| formula | symmetry | theory | remark | enthalpy of formation [eV/atom] |
|---|---|---|---|---|
| ordered Ga$_{0.6}$Al$_{0.4}$P | Cm, #8 | DFT (PBE) | - | -0.53 |
| ordered Al$_{0.75}$In$_{1.25}$O$_{3}$ | P1, #1 | DFT (PBE) | - | -2.03 |
| Hf2VC3 | C2/m | DFT (PBE) | - | -0.71 |
| CaPbTi$_{2}$O$_{6}$ | Pmm2, #25 | WC | - | -2.81 |
| ordered Si$_{0.5}$Ge$_{0.5}$O$_{2}$ | P6$_{3}$, #173 | MACE-MPA-0 (machine-learned potential) | - | -2.36 |
| Hf2SnSiO8 | I-4m2 | SCAN | doubtful: it includes the strain energy of another functional's geometry | -3.03 |
| orthorhombic zinc germanium dinitride | Pna2$_{1}$, #33 | DFT (PBE) | doubtful: it includes the strain energy of another functional's geometry | -0.17 |
| ordered Ga$_{0.5}$Al$_{0.5}$Sb$_{0.5}$As$_{0.5}$ | R3m, #160 | DFT (r2SCAN) | - | -0.37 |